| compound | system | functional | remark | lower bound on the mean static permittivity | static dielectric constant perpendicular to the layers | static k-value in the a direction | static εr along b | lower bound on the static permittivity along c |
|---|---|---|---|---|---|---|---|---|
| (110) SrZrO3/BaZrO3 perovskite SL | (1/1) cation-plane superlattice, fully relaxed to zero stress, SG P42/nmc, pseudocubic setting a ≤ b, single-domain, 0 K, constant strain | PBEsol | not checked against measurements; functionals disagree on whether it's polar; its symmetry isn't settled | 130 | 48.4 | 48.4 | 48.4 | 300 |